Simulation summary

Crystal	Symmetry	Functional	Total magnetic moment per atom [μB/atom]
MnCoTe2	Pmma	AM05	0.64